Computed values

Calculations on Ag substituting for Fe in FeSi (space group Pm-3m) (6.25% Ag) with r²SCAN+rVV10 (remark: doubtful) yield a DOS near E$_{F}$ (about ±0.4 eV) of 0.394 states/eV per atom. With r2SCAN, we obtain for W on the Ta site in Ba$_{2}$TiTaO$_{6}$ (space group Fm$\bar{3}$m) (sublattice concentration 1/4) a DOS near E$_{F}$ (about ±0.4 eV) of 0.246 states/eV per atom. With r²SCAN-L, we obtain for InGaAlTe$_{4}$ (space group I$\bar{4}$) (remark: doubtful: it relaxed to a cell whose proportions differ from the given one's by over 8%) a DOS near E$_{F}$ (about ±0.4 eV) of 0.283 states/eV per atom and an In$_{2}$AlTe$_{4}$–Ga$_{2}$AlTe$_{4}$ mixing energy (I$\bar{4}$2m endmembers as reference) of -9.761 meV atom⁻¹. Calculations on Mo$_{2}$Ir$_{3}$Co$_{3}$ (space group Amm2) with PBEsol yield a DOS near E$_{F}$ (about ±0.4 eV) of 0.807 states/eV per atom, a DOS spin polarization near E$_{F}$ of 3.29 % and a largest on-site spin moment of 0.596 μB. With PBEsol, we obtain for neutral interstitial Ge in ordered Sn$_{0.375}$Ge$_{0.25}$Si$_{0.375}$ (space group P3m1) (supercell of 32 atoms) a DOS near E$_{F}$ (about ±0.4 eV) of 0.293 states/eV per atom. Calculations on Se on the P site in ordered Hf$_{0.5}$Ti$_{0.5}$As$_{0.5}$P$_{0.5}$ (space group P6$_{3}$mc) (sublattice concentration 1/8) with r²SCAN-L yield a DOS near E$_{F}$ (about ±0.4 eV) of 0.388 states/eV per atom. Calculations on C substituting for N in HfTiN (space group P3m1) (1 in 9) with AM05 yield a DOS near E$_{F}$ (about ±0.4 eV) of 0.783 states/eV per atom. Calculations on a neutral Mg interstitial in MgNiSi (space group P4/nmm) (48-atom cell) with PBEsol (remark: doubtful: a label or description may not fit the structure that was computed) yield a DOS near E$_{F}$ (about ±0.4 eV) of 0.483 states/eV per atom.